First-principles data

| Compound | Method | Remark | Result |
|---|---|---|---|
| PtTe2 on β-Ga2O3(100) | r²SCAN with HSE06 band edges | this method failed its lab check | Ec − EF at the interface 1.40 eV; EF − Ev at the interface 2.78 eV |
| I4/mmm NbGa3(001) on R-3m KPrS2(10-14) | r²SCAN+rVV10 with HSE06 band edges | this method failed a lab check: a barrier's change between two metals on one substrate; 4f levels left out | Ec − EF at the interface 0.85 eV; EF − Ev at the interface 2.22 eV |
| Ag on β-Ga2O3(010) | r²SCAN with HSE06 band edges | this method failed its lab check | Ec − EF at the interface 1.39 eV; EF − Ev at the interface 2.80 eV |
| Pt(001) on ZrO2(100) (polar orthorhombic hafnia structure) | r²SCAN+rVV10 with HSE06 band edges | - | Ec − EF at the interface 2.18 eV |
| TaB2 on GaN(000-1) | r²SCAN with HSE06 band edges | this method failed its lab check | Ec − EF at the interface 0.90 eV; EF − Ev at the interface 2.25 eV |
| α-FeSi2 on BeTe(110) | r²SCAN with HSE06 band edges | this method failed a lab check: a barrier's change between two contacts on one III–V crystal; this method failed a lab check: a barrier's change between two nitrides or other such compounds on Si or Ge | Ec − EF at the interface 1.54 eV; EF − Ev at the interface 0.87 eV |
| VGe2 on ZnTe(001) | r²SCAN with HSE06 band edges | this method failed its lab check | Ec − EF at the interface 1.20 eV; EF − Ev at the interface 0.76 eV |
| Ni3Si on Si(001), with Li segregation | r²SCAN with HSE06 band edges | this method failed its lab check | Ec − EF at the interface 0.43 eV; EF − Ev at the interface 0.69 eV |
| La on GaAs(001) | r²SCAN with HSE06 band edges | this method failed a lab check: a barrier's change between two contacts on one III–V crystal; this method failed a lab check: a barrier's change between two nitrides or other such compounds on Si or Ge | Ec − EF at the interface 0.42 eV; EF − Ev at the interface 0.81 eV |
| amorphous La0.8Mg0.2O1.4 on GaN | r²SCAN with hybrid band edges | a learned potential made the glass; this method failed a lab check: barrier for electrons | barrier height for electrons going from the semiconductor to the insulator 1.692 eV |
| TaB2(0001) on a BaSiN2(010) substrate | r²SCAN+rVV10 with HSE06 band edges | this method failed a lab check: a barrier's change between two metals on one substrate | Ec − EF at the interface 3.73 eV; EF − Ev at the interface 0.40 eV |
| TaNi3 on diamond(001) | r²SCAN with HSE06 band edges | this method failed its lab check | Ec − EF at the interface 4.65 eV; EF − Ev at the interface 0.64 eV |